First-principles data

With PET-OMAD-S (machine-learned potential), we obtain for orthorhombic PbSiGe2 (Pmn2_1) an atomic volume of 26 Å3/atom. Calculations on orthorhombic Mg3ZnS2O2 (Cmmm) with GGA-PBEsol yield a Debye temperature (elastic) of 580.3 K. With PBE+D3(BJ), we obtain for a sheet of 2H-SnS2 (P-3m1) (2 layers) an EA of 5.3 eV. In the lab, SnS2 (P-3m1) shows an electron affinity of 4.16 eV (single crystal, 300 K, slight surface contamination, possible band bending, XPS and IPES). Calculations on neutral H at an interstitial site in tetragonal Na3VO4 (I-42m) (biaxial ε∥ = +2.4% on (001), 32 atoms/cell) with r²SCAN yield a net spin magnetisation per cell of 1 μ_B and a maximum site-projected spin moment of 0.592 μ_B. Calculations on the (100) surface of Si2CGe (Pmn21) (11.7 Å film) with r²SCAN yield an EA of 4.8 eV. Calculations on a neutral B interstitial in ε-ZrH2 (I4/mmm) (24-atom cell) with LDA yield a density of electronic states g(E) within roughly 0.4 eV on either side of the Fermi level of 0.281 states/eV per atom. With PBE0, we obtain for Te substituting for I in rhombohedral CsICl2 (R-3m) (on 1 of 8 sublattice sites) a theoretical energy of the lowest unoccupied state relative to the highest occupied state of 1.733 eV, a net spin magnetisation per cell of 1 μ_B and a maximum site-projected spin moment of 0.460 μ_B. With r²SCAN, we obtain for rhombohedral Pd4Se3S5 (R3) a density of electronic states g(E) within roughly 0.4 eV on either side of the Fermi level of 0.544 states/eV per atom.